Computed values

compound, space group, system, method, remark, result
Sn4GeTe5, I4, -, HSE06, -, E_f -0.22 eV/atom
triclinic AlInCuLiTeS3, "P1, triclinic", -, HSE06, -, D_calc 3.991 g cm⁻³; average nearest-neighbor distance 2.370 Å; a 5.635 Å; b-axis length 5.727 Å; lattice constant c 6.833 Å; Te–neighbour distance averaged over the 4 closest atoms 2.651 Å
rhombohedral Mg5SSeTe3, "R3m, rhombohedral", -1.6% [0001] uniaxial strain, PBEsol, without LO-TO splitting, top zone-centre optical mode 368 1/cm
monoclinic Cd2MgBe3Se6, "C2, monoclinic", -, PET-MAD-S 1.6 (machine-learned potential), -, E_f -0.90 eV/atom